Simulation summary

| compound | symmetry | case | method | lowest zone-centre optic mode frequency (negative when imaginary) [cm^-1] |
|---|---|---|---|---|
| SrCa4CdS6 | C2/m | - | HSE | 59.87 |
| KHBr2 | R-3m | -1.2% uniaxial strain along [1-100] | r²SCAN | 54.58 |